Simulation summary

formula & symmetry & case & method & remark & result \\
\hline
amorphous In-Ga oxide (In:Ga = 1:1) & - & In atom (with a share of the trapped electrons; neighbours O at 2.09, 2.14 and 2.15 Å; nearest metal Ga at 2.60 Å; 1.66 Å from the defect) at an O vacancy with one H 2.1 Å away (charge -1; as H on metal; the missing O was bonded to 3 Ga; the metals nearest to the vacant site are Ga at 1.7 Å, In at 1.7 Å, Ga at 2.7 Å, Ga at 3.3 Å and Ga at 3.4 Å) & r²SCAN ΔSCF & not checked against measurements; a learned potential made the glass; metals trap two of the electrons, and in HSE06 such forms are almost never as stable as charge +1; includes a lasting rearrangement of the glass; without the cell's charged background, about 0.2 eV higher per unit of positive charge & In 3d XPS binding energy shift vs. the mean over In atoms in the defect-free film 0.20 eV \\
a shorted capacitor of wurtzite Al0.67Sc0.33N (0001) between Mo(110) electrodes & - & 8 cation planes thick, ordered alloy with zigzag chains of the rarer cation, bcc Mo strained to fit the film, abrupt single-domain model, with 1/3 N removed and 1/3 O added for each outermost cation at its top interface, polarized toward the top interface & r²SCAN+rVV10 & not checked against measurements & ratio of the out-of-plane polarization in the middle of the film to that of the bulk 100 % \\
gas-phase dissociation SiCl3(iPr-amd) → SiCl2(iPr-amd) + Cl & - & iPr-amd: N,N'-diisopropylacetamidinato & r²SCAN-D4//ωB97X-D3(BJ) & not checked against measurements & bond strength (BDE, 0 K) 4.36 eV \\
gas-phase oxygen transfer Ru(CH3)Cp(CO) + N2O → RuO(CH3)Cp(CO) + N2 & - & - & ωB97X-D3(BJ) & spin-contaminated & entropy of activation at 298 K with respect to the free reactants (singlet channel, 1 bar standard state) -152.6 J/(mol K); zero-point energy correction to the activation enthalpy from separated reactants (singlet pathway) -2.1 kJ/mol \\
fluorine-terminated m-HfO$_{2}$($\bar{1}$11) with a F surface density of 18.3 nm⁻² & - & ligand transfer F* + SiH4 → H* + SiH3F, which hands H to a top Hf atom (originally bonded to 5 F and 3 O), A = 1.31 nm² per surface cell & r²SCAN+rVV10 & the starting site has a lower form; the surface is metastable, as it has a lower form & net Bader charge on the reacting Hf atom at the saddle point 2.74 e; net Bader charge on the reacting F atom at the saddle point -0.82 e; net Bader charge on the reacting Si atom at the saddle point 2.89 e; net Bader charge on the reacting H atom at the saddle point -0.60 e \\
CH$_{3}$N(CH$_{3}$)CH$_{2}$CHN(CH$_{3}$)CH$_{3}$* dissociation to CH$_{3}$N(CH$_{3}$)CHCH$_{2}$* + N(CH$_{3}$)$_{2}$* on NiAl(100)-Al & - & - & optB88-vdW//rev-vdW-DF2 & not checked against measurements & reaction energy for separately adsorbed reactants and products -1.55 eV \\
TiN(001)/HfO$_{2}$(010)/TiN(001) heterostructure with HfO$_{2}$ in the monoclinic phase & - & Hf atom (bonded to 6 O at 1.97 to 2.48 Å and 1 N at 2.54 Å; bonded to the added O; 2.6 Å into the monoclinic HfO2(010) from the electrode's outer plane) at interstitial O (4.1 Å into the monoclinic HfO2(010) from the electrode's outer plane) in a stack & PBEsol ΔSCF on r²SCAN geometries & atoms' shifts narrowly missed their lab check; one small model of the interface; the stack has a lower, rebuilt form; includes a wider rearrangement of the stack; atoms move off their sites; without the defect, a final state screened by an electron from the metal, up to 1 eV under the poorly screened one; the frozen core made Hf's shifts 21% too large in test molecules & Hf 4f binding energy shift with respect to the same atom without the defect 0.55 eV; initial-state Hf 4f binding energy shift relative to the same atom in the defect-free structure 0.14 eV; final-state term of ΔE$_{B}$(Hf 4f) relative to the same atom in the defect-free model 0.41 eV \\
protolytic elimination of CH$_{4}$ from Al(CH$_{3}$)$_{2}$(OH) + H$_{2}$O to form Al(CH$_{3}$)(OH)$_{2}$ in the gas phase & - & - & CCSD(T)//ωB97X-D3(BJ) & - & reaction enthalpy ΔH$_{r}$ (298 K) -142.7 kJ/mol \\
amorphous Ga-Zn oxide (Ga:Zn = 1:5) & - & O atom (bonded to 1 Ga and 3 Zn; 3.34 Å from the defect) at interstitial H (charge -1; as H on metal; nearest metals Zn at 1.6 Å, Zn at 1.7 Å, Zn at 2.8 Å, Zn at 3.1 Å and Zn at 3.2 Å) & HSE06 on r²SCAN geometries & such values missed their lab check; a learned potential made the glass; usually not the lowest form at this charge; includes a lasting rearrangement of the glass; the sign means little, as η is near 1 & ¹⁷O quadrupolar coupling constant C_Q 3.03 MHz \\
reaction Hf(N(CH3)2)2(NH2)(Cp)* → Hf(N(CH3)2)2Cp(NH)* + H* on Hf/N-terminated HfN(100) & - & - & optB88-vdW//rev-vdW-DF2 & the same calculation in rev-vdW-DF2 missed its lab check; the barrier may be too low, as DFT didn't follow the whole path & forward activation barrier from the adsorbed reactant 0.90 eV \\
3C-SiC:Mg (F-43m, [Mg] = 3.0×10²¹ cm⁻³, 6.25% of C sites) & - & without spin-orbit coupling, r2SCAN cell size and shape kept as before doping, periodically spaced neutral dopants, local point group 3m & HSE06 on r²SCAN geometries & not checked against measurements & calculated band gap E$_{g}$ of the undoped host 2.223 eV \\
Si$_{0.5}$Ge$_{0.5}$(100)-(2×1) with one H on each dimer atom, then O added at 3.3 per nm² & - & recoil ejection of SiH from the surface, SiH kicked collectively along the outward normal, 1 Si–Ge + 2 Si–O bonds to the surface, Si depth 1.36 Å below the top atom, cell area 1.22 nm², 0 K & PBEsol on r²SCAN geometries & not checked against measurements & E$_{removal}$ (neutral SiH to infinite separation, unrelaxed) 10.57 eV \\
hexagonal lanthanum oxide & P$\bar{3}$m1, No. 164 & N incorporated on the O sublattice, net spin moment: 0 μB for charge +1, 1 μB for charge 0, metastable defect configuration for charge +1 & HISS & one charge is never the lowest (negative U); a lower electronic state was found; the host also self-traps holes; such values missed their lab check & vertical photoionization energy for hole emission from charge state +1 1.42 eV \\
a shorted capacitor of wurtzite ZnO (0001) between NiAl(110) electrodes & - & 8 cation planes thick, CsCl-type NiAl strained to fit the film, abrupt single-domain model & r²SCAN+rVV10 & not checked against measurements; carriers spilled into the film in r2SCAN+rVV10, so barriers and fields reflect a pinned band edge, not the interface & ratio of the out-of-plane polarization in the middle of the film to that of the bulk 103 % \\
amorphous oxide of Ga and Zn in the atomic ratio 1:2 & - & Zn atom (bonded to 4 O; 2.46 Å from the defect) at interstitial H (charge +1; as a hydroxyl; nearest metals Zn at 2.4 Å, Zn at 2.5 Å, Ga at 2.6 Å, Zn at 2.7 Å and Ga at 3.4 Å) & LAK on r²SCAN geometries & such values missed their lab check; a learned potential made the glass; includes a lasting rearrangement of the glass & C_Q (e²qQ/h) of ⁶⁷Zn 30.1 MHz \\
α-cristobalite SiO2(101) with 4.9 single silanols per nm² & - & band of the O-H stretch of weakly hydrogen-bonded OH bonded to Si (the higher in wavenumber of 2 such; 2 modes per cell) at the reacting site after the step O-MoOCl3* + H → O-MoOCl2* + HCl (earlier: MoOCl4 binds at O-H and loses Cl as HCl), 1.6 nm² cell & r²SCAN+rVV10 & not checked against measurements; the product may have lower forms & IR band intensity per simulation cell (electric field along the surface normal) 27 km/mol \\
gas-phase dissociative electron attachment e⁻ + Nb(tBu)Cl4 → Nb(tBu)Cl3 + Cl⁻ & - & - & ωB97M-V//ωB97X-D3(BJ) & not checked against measurements & thermochemical threshold at 0 K -0.81 eV \\
amorphous-phase MgSiO$_{3}$ & - & reaction Mg-O + H2 → Mg-H + H-O of one molecule with one Mg-O bond, one scissile bond of 1.91 Å picked for a low-energy TS, attacked Mg centre bearing 5 O, departing O bearing 1 Si and 2 Mg at 88° and 170° to the scissile bond & r²SCAN+rVV10 & a learned potential made the glass; other bonds change too & ΔZPE of the pre-reaction complex (vs. free molecule + bare glass) 0.08 eV \\
the reaction CH3* → CH2* + H* on Si-terminated NbSi2(10-12) precovered with 7.8 CH3 per nm² & - & 1.53 nm² cell & harmonic transition-state theory on RPBE//rev-vdW-DF2 & the surface itself rearranges; the layer rearranges into a higher form than its reference, and a lower one may exist; may include a further rebuilding of the surface & log10 of the forward rate constant in s⁻¹ at 200 °C 5.6; log10 of the forward rate constant in s⁻¹ at 300 °C 6.8; log10 of the forward rate constant in s⁻¹ at 400 °C 7.7 \\
oxygen at an interstitial site near the junction of monoclinic-phase HfO$_{2}$(001) and amorphous SiO$_{2}$ & - & host a-SiO$_{2}$, depth from interface 2: 0.1 Å, bonded neighbors: 2 Si at q = 0, 2 Si at q = -2 & HSE06 & one site in one model; the defect moves or rebonds away from this site; its depth differs with its charge & net spin polarization N↑ − N↓ in charge state -2 0.00 μ_B; nearest-neighbor distance of the O atom, to Si, charge state -2 1.614 Å; IAO partial charge on O (charge state -2) -0.91 e \\
C(100)-(2×1):F diamond with one F per dimer C & - & etch step (*C)2(*CF)CF + HF(g) → (*C)(*CF)CF2 + *CH (HF breaking the C-C back bond), 1.01 nm² slab model & HSE06-D3(BJ)//r²SCAN+rVV10 & not checked against measurements & adsorption energy ΔE$_{ads}$ of the unreacted species (more negative = more strongly bound) -0.06 eV; product energy minus the sum of the isolated reactant energies 4.90 eV \\
gaseous Rh(hfac)(C2H4) & - & name: (ethylene)(hexafluoroacetylacetonato)rhodium & G0W0@ωB97X-D3(BJ)//ωB97X-D3(BJ) & not checked against measurements & negative of the energy of occupied level 13 relative to vacuum, counted from the highest, degenerate levels grouped 15.3 eV; negative of the energy of occupied level 14 relative to vacuum, counted from the highest, degenerate levels grouped 15.5 eV; negative of the energy of occupied level 15 relative to vacuum, counted from the highest, degenerate levels grouped 16.0 eV; negative of the energy of occupied level 16 relative to vacuum, counted from the highest, degenerate levels grouped 16.0 eV; negative of the energy of occupied level 17 relative to vacuum, counted from the highest, degenerate levels grouped 16.4 eV; negative of the energy of occupied level 18 relative to vacuum, counted from the highest, degenerate levels grouped 16.5 eV \\
zinc-blende ZnS & F$\bar{4}$3m, No. 216 & pair made of the H interstitial and Ag incorporated on the Zn sublattice, charge 0, C3v symmetry, local vibrational mode: the 2nd highest of 4, a bend or wag of H across its bond to S, 2-fold degenerate & HSE06 at r²SCAN's lattice & - & ω$_{harm}$ (64-site cell, 1 k-point) 500 cm^-1 \\
Er-substituted polar orthorhombic ZrO$_{2}$ with Er on 6.25% of cation sites and 1.56% of the O sites vacant to compensate it & - & film constrained in plane to the (001) net of the polar phase, biaxially strained by +2%, own lowest-energy orientation, alloy modeled by one Zr$_{30}$Er$_{2}$O$_{63}$ SQS & HSE06 on r²SCAN+rVV10 geometries & not checked against measurements; 4f levels left out & shift of the highest occupied level from its position in the polar Pca2_1 film, using anion alignment -0.02 eV; ΔE$_{CBM}$ vs polar Pca21 film (anion alignment) 0.04 eV \\